formula & space group & system & method & remark & result \\
\hline
HgCd5Se6 & P31m & - & DFT-PBEsol & - & formation energy per atom -0.50 eV per atom \\
Al6CoGe2(10-10) surface & P-62m & 5.7 Å film & HISS & doubtful: it includes the strain energy of another functional's geometry & specific surface energy 0.88 J m-2 \\
ordered Ba0.5Sr0.5PdP(11-20) surface & P-3m1 & 8.3 Å film & WC & - & E_vac − EF 3.04 eV \\
Ni3PdCo2 & C2/m & - & PET-OMat-S (machine-learned potential) & - & mean atomic volume 11.6 Å3/atom \\
ordered In0.5Ga0.5N & Pm & Cd_Ga center (site 2 of 3), 1 in 6 & SevenNet-0 (machine-learned potential) & - & substitutional energy 2.86 eV \\
NaFrH2 & P4/nmm & - & r2SCAN+SOC & - & effective mass of electrons 0.44 m₀ \\
Ga2Mg3O6 & R3m & neutral V_Ga center (5-fold site), 33-atom cell, from the pure elements & DFT-PBEsol & - & defect formation energy 9.04 eV \\
ZnMg5 & P4/mmm & neutral H_i center, 54-atom cell & DFT-HSE06 & - & density of states within about 0.4 eV of the Fermi energy 0.338 states/eV per atom \\